Computed values

Task: estimate the r²SCAN+rVV10 shifted to the HSE06 gap result for NH4ZrF5·H2O (P21/c).
Answer: absorption threshold for vertical transitions at α = 1 μm⁻¹ 8.12 eV, theoretical absorption threshold measured from the band-gap energy 0.03 eV, absorption threshold for vertical transitions at α = 10 μm⁻¹ 8.20 eV, direct optical absorption coefficient α at λ = 589 nm 0.00 per μm and ideal solar cell efficiency for a 0.5 μm thick absorber with direct absorption only 0.0 %

Q: What does r²SCAN give for hexagonal Ti6PdGe2 (P-62m)?
A: The total magnetic moment per atom is 0.00 μB per atom.